First-principles data

GGA-PBE run on manganese cobalt nickel silicide (MnCoNiSi) in F-43m finished: formation energy = -0.34 eV atom⁻¹
GGA-PBE run on HfZrGe₂O₈ in I-4m2 (remark: doubtful: it includes the strain energy of another functional's geometry) finished: formation energy = -2.48 eV atom⁻¹
SevenNet-l3i5 (machine-learned potential) run on TlNiSb2 in P-4m2 finished: formation energy = 0.17 eV atom⁻¹
PBE+D3(BJ) run on SbI₄ in Imma finished: formation energy = -0.50 eV atom⁻¹
GGA-PBEsol run on niobium molybdenum nitride (Nb₂MoN₃) in P-3m1 (remark: doubtful: it includes the strain energy of another functional's geometry) finished: formation energy = -1.08 eV atom⁻¹
MACE-MPA-0 (machine-learned potential) run on Al₂SbBr in Cm (remark: doubtful: it includes the strain energy of another functional's geometry) finished: formation energy = -0.20 eV atom⁻¹
GGA-PBE run on cobalt tantalum silicide (Co₃Ta₂Si₄) in P-3m1 (remark: doubtful: it includes the strain energy of another functional's geometry) finished: formation energy = -0.29 eV atom⁻¹
DFT-LDA run on nickel cobalt boride (NiCoB₂) in Pmn2₁ (remark: doubtful: it includes the strain energy of another functional's geometry) finished: formation energy = -0.45 eV atom⁻¹